Calculated properties

h-BN [P63/mmc], vacancy of B next to interstitial H, at the measured lattice, charge 0, spin 1, about C2v symmetry, nucleus: H with 1 N at 1.02 Å, part of the defect, 1.96 Å from the atom with the most spin / HSE06 / principal ¹H hyperfine value (smallest in size) -8.21 MHz / principal ¹H hyperfine value (middle in size) 11.7 MHz / principal ¹H hyperfine value (largest in size) -27.9 MHz